First-principles data

1. intermediate in the aqueous cleavage of the Al-As bond of AlCl2(H2O)-AsH2 (a cluster model of AlAs) by acid hydrolysis with H3O⁺, 3 further explicit waters, etchant at 1 mol/L, hydrolysis; at this point: with the bond whole and no new group other than water on the metal: B3LYP-D4/C-PCM r(Al–As_leaving) 2.652 Å